optB86b-vdW run on Ge3S2SeTe3 [R3], on the lattice of Hf3S2SeTe3 finished: DOS near EF (about ±0.2 eV) = 0.599 states/eV per atom
optB88-vdW run on Pd3Zn [P-6m2], on the lattice of Cu3Zn finished: DOS near EF (about ±0.2 eV) = 0.717 states/eV per atom, average band velocity magnitude at EF = 4.765 10⁵ m/s
PBEsol run on AgPtCu [P4/nmm], on the lattice of CoPtCu finished: DOS near EF (about ±0.2 eV) = 0.343 states/eV per atom
PBEsol run on LaCo2Ge2 [I4/mmm], on the lattice of LaAu2Ge2 finished: DOS near EF (about ±0.2 eV) = 0.780 states/eV per atom, spin polarisation in the vicinity of the Fermi level = 15.69 %, maximum local spin moment = 0.834 μB, direction-averaged ωp = 3.615 eV, basal-plane Drude plasma energy ħω_p = 3.515 eV, c-axis Drude plasma frequency = 3.806 eV
r²SCAN run on VMo2 [I4/mmm] finished: DOS near EF (about ±0.2 eV) = 0.492 states/eV per atom, average band velocity magnitude at EF = 6.933 10⁵ m/s
HSE06 run on YAuP [P-6m2] finished: DOS near EF (about ±0.2 eV) = 0.422 states/eV per atom, average band velocity magnitude at EF = 5.432 10⁵ m/s, G_VRH = 46.21 GPa, modulus of elasticity (Hill average) = 121.8 GPa, elastic stiffness coefficient c11 = 195.9 GPa, elastic stiffness coefficient c12 = 129.3 GPa
PBEsol run on VRuCo2 [P4/mmm] finished: DOS near EF (about ±0.2 eV) = 0.994 states/eV per atom, average band velocity magnitude at EF = 3.265 10⁵ m/s, G_VRH = 152.9 GPa, modulus of elasticity (Hill average) = 389.3 GPa, elastic stiffness coefficient c11 = 404.2 GPa, elastic stiffness coefficient c12 = 242.7 GPa
r²SCAN run on MoP2 [C2/m] finished: DOS near EF (about ±0.2 eV) = 0.221 states/eV per atom
LAK run on TiPtSi [P63mc] finished: DOS near EF (about ±0.2 eV) = 0.312 states/eV per atom
PBEsol run on TiGe2 [P6222] finished: DOS near EF (about ±0.2 eV) = 0.458 states/eV per atom
BEEF-vdW run on CaNi3ZnAl [P2/m], -0.5% uniaxial strain along [100] finished: DOS near EF (about ±0.2 eV) = 0.561 states/eV per atom, strain energy per atom = 0.146 meV atom⁻¹, stress along the uniaxial loading direction (positive for tension) = -0.605 GPa
PBEsol run on Ti (titanium) [Fddd] finished: DOS near EF (about ±0.2 eV) = 1.992 states/eV per atom, average band velocity magnitude at EF = 2.414 10⁵ m/s